| crystal | symmetry | method | result |
|---|---|---|---|
| tetragonal MgNNiRh2 | P4/mmm, tetragonal | r2SCAN | mean Bader basin volume (Mg) 5.4 Å³; mean Bader basin volume (Ni) 12.1 Å³; mean Bader basin volume (Rh) 18.4 Å³; mean Bader basin volume (N) 7.4 Å³ |
| orthorhombic BaBiPd2 | Pmmn, orthorhombic | r2SCAN+rVV10 | mean Bader basin volume (Ba) 28.1 Å³; mean Bader basin volume (Pd) 23.0 Å³; mean Bader basin volume (Bi) 31.1 Å³ |
| orthorhombic As6Ga2Mg5 | Pbam, orthorhombic | r2SCAN | mean Bader basin volume (Mg) 6.5 Å³; mean Bader basin volume (Ga) 15.9 Å³; mean Bader basin volume (As) 33.6 Å³ |
| orthorhombic MgZr5 | Cmmm, orthorhombic | r2SCAN | mean Bader basin volume (Mg) 6.9 Å³; mean Bader basin volume (Zr) 26.0 Å³ |
| TiPd6Cu2 | C2/m | r2SCAN | mean Bader basin volume (Ti) 9.3 Å³; mean Bader basin volume (Pd) 15.9 Å³; mean Bader basin volume (Cu) 11.7 Å³ |
| monoclinic C2OS3Sc6 | C2/m, monoclinic | r2SCAN | mean Bader basin volume (Sc) 9.9 Å³; mean Bader basin volume (C) 17.9 Å³; mean Bader basin volume (O) 14.3 Å³; mean Bader basin volume (S) 22.9 Å³ |
| hexagonal PRb3 | P63/mmc, hexagonal | r2SCAN+rVV10 | mean Bader basin volume (Rb) 33.6 Å³; mean Bader basin volume (P) 56.9 Å³ |
| trigonal Cu2P2Y | P-3m1, trigonal | r2SCAN | mean Bader basin volume (Y) 14.5 Å³; mean Bader basin volume (Cu) 13.1 Å³; mean Bader basin volume (P) 21.7 Å³ |
| orthorhombic GaZn5 | Amm2, orthorhombic | r2SCAN | mean Bader basin volume (Zn) 14.9 Å³; mean Bader basin volume (Ga) 16.7 Å³ |
| tetragonal In5PdSr | P4/mmm, tetragonal | r2SCAN | mean Bader basin volume (Sr) 18.6 Å³; mean Bader basin volume (Pd) 22.4 Å³; mean Bader basin volume (In) 26.8 Å³ |
| Mn3OCl5 | P-1 | r2SCAN+U+rVV10 | mean Bader basin volume (Mn) 10.6 Å³; mean Bader basin volume (O) 16.1 Å³; mean Bader basin volume (Cl) 27.5 Å³ |
| MnO(PO4) | C2/c | r2SCAN+U | mean Bader basin volume (Mn) 6.5 Å³; mean Bader basin volume (P) 2.8 Å³; mean Bader basin volume (O) 13.5 Å³ |
| monoclinic Ca4MgRu | C2/c, monoclinic | r2SCAN | mean Bader basin volume (Ca) 20.2 Å³; mean Bader basin volume (Mg) 64.5 Å³; mean Bader basin volume (Ru) 42.6 Å³ |
| orthorhombic Pu3Te4Y | Cmmm, orthorhombic | r2SCAN+rVV10 | mean Bader basin volume (Y) 17.2 Å³; mean Bader basin volume (Pu) 23.8 Å³; mean Bader basin volume (Te) 39.1 Å³ |
| Y3Pt2Ge4 | C2/m | r2SCAN | mean Bader basin volume (Y) 15.6 Å³; mean Bader basin volume (Pt) 26.9 Å³; mean Bader basin volume (Ge) 21.5 Å³ |
| orthorhombic IrMoRhV | Pmmm, orthorhombic | r2SCAN | mean Bader basin volume (V) 9.3 Å³; mean Bader basin volume (Mo) 13.4 Å³; mean Bader basin volume (Rh) 15.5 Å³; mean Bader basin volume (Ir) 18.0 Å³ |